{"compound": "gaseous AlMe2(NCO)", "system": "name: (isocyanato)dimethylaluminium", "method": "binary-encounter-Bethe (BEB) theory on Hartree-Fock orbitals with an ωB97M-V threshold", "remark": "not checked against measurements", "total electron impact ionisation cross-section at 12 eV [Å²]": 0.258, "total electron impact ionisation cross-section at 15 eV [Å²]": 1.19, "total electron impact ionisation cross-section at 20 eV [Å²]": 3.90, "total electron impact ionisation cross-section at 30 eV [Å²]": 8.07, "total electron impact ionisation cross-section at 50 eV [Å²]": 11.6, "total electron impact ionisation cross-section at 70 eV [Å²]": 12.5}
{"compound": "gaseous PbCl2", "system": "name: lead dichloride", "method": "binary-encounter-Bethe (BEB) theory on Hartree-Fock orbitals with an ωB97M-V threshold", "remark": "not checked against measurements; too low, as an outer core shell is left out", "total electron impact ionisation cross-section at 12 eV [Å²]": 0.286, "total electron impact ionisation cross-section at 15 eV [Å²]": 2.04, "total electron impact ionisation cross-section at 20 eV [Å²]": 4.78, "total electron impact ionisation cross-section at 30 eV [Å²]": 8.08, "total electron impact ionisation cross-section at 50 eV [Å²]": 10.3, "total electron impact ionisation cross-section at 70 eV [Å²]": 10.5}